Computed values

formula; system; method; remark; net Rh atom uptake per ALD cycle at 100 °C [atoms/nm²]; net Rh atom uptake per ALD cycle at 200 °C [atoms/nm²]; net Rh atom uptake per ALD cycle at 300 °C [atoms/nm²]
thermal ALD of Rh on Rh(111) from RhCl3, then O2; doses: 10 Pa for 2 s then 100 Pa for 10 s, with 5 s purges; a mean-field microkinetic model on RPBE//rev-vdW-DF2 (worse than guessing on published processes); "this model missed its lab check; no growth of Rh, with solid RhO2 favoured; that may be false, as this functional puts deposition too far uphill"; 0.00; 0.00; 0.067